Computed values

Al3GaS6 in R3 was studied in WC, where its average electron effective mass equals 0.68 m0.